Simulation summary

According to GGA-PBEsol, the (11-20) facet of RhCo (space group P-6m2) (7.9-Å-thick slab) (remark: doubtful) has a density of states within about 0.2 eV of the Fermi energy of 1.545 states/eV per atom. At the revPBE level, the (111) facet of Cu3Au-type MnPt<sub>3</sub> (4.5-Å-thick slab) shows a density of states within about 0.2 eV of the Fermi energy of 1.075 states/eV per atom, a degree of spin polarisation around E<sub>F</sub> of 0.30 % and a maximum spin magnetic moment on a single atom of 4.003 μ_B. According to GGA-PBEsol, the (100) surface of Zr2SiGe (space group Pmn21) (7.6 Å film) has a density of states within about 0.2 eV of the Fermi energy of 0.495 states/eV per atom. According to GGA-PBE, a (110) surface slab of CrCo (approx. thickness: 9 Å, orientation: {100} (parent cubic basis), substitution: Mn for outermost Cr) (remark: doubtful) has a density of states within about 0.2 eV of the Fermi energy of 1.189 states/eV per atom, a degree of spin polarisation around E<sub>F</sub> of -18.21 % and a maximum spin magnetic moment on a single atom of 2.932 μ_B.